Simulation summary

a fit to the RPA's screening (on r2SCAN's bands) run on Ca3SbCl3 in Pm-3m finished: inverse range of the dielectric screening = 1.18 Å⁻¹
a fit to the RPA's screening (on r2SCAN's bands) run on RbCl in No. 221 finished: inverse range of the dielectric screening = 1.31 Å⁻¹
a fit to the RPA's screening (on r2SCAN's bands) run on YOI in No. 129 finished: inverse range of the dielectric screening = 1.31 Å⁻¹
a fit to the RPA's screening (on r2SCAN's bands) run on monoclinic NaN3 finished: inverse range of the dielectric screening = 1.33 Å⁻¹
a fit to the RPA's screening (on r2SCAN's bands) run on RbLiBeF4 in No. 33 finished: inverse range of the dielectric screening = 1.41 Å⁻¹
a fit to the RPA's screening (on r2SCAN's bands) run on SrZn2N2 in P-3m1 finished: inverse range of the dielectric screening = 1.40 Å⁻¹
a fit to the RPA's screening (on r2SCAN's bands) run on Hg3S2 in No. 154 finished: inverse range of the dielectric screening = 1.25 Å⁻¹
a fit to the RPA's screening (on r2SCAN's bands) run on Rb3KNa2P2 in P-4m2 finished: inverse range of the dielectric screening = 1.12 Å⁻¹
a fit to the RPA's screening (on r2SCAN's bands) run on NaTl2InF6 in Fm-3m finished: inverse range of the dielectric screening = 1.30 Å⁻¹
a fit to the RPA's screening (on r2SCAN's bands) run on MgSO4 in Cmcm finished: inverse range of the dielectric screening = 1.48 Å⁻¹
a fit to the RPA's screening (on r2SCAN's bands) run on Cs2PSe5 in P-1 finished: inverse range of the dielectric screening = 1.14 Å⁻¹
a fit to the RPA's screening (on r2SCAN's bands) run on Cs2ZnPb in No. 63 finished: inverse range of the dielectric screening = 1.03 Å⁻¹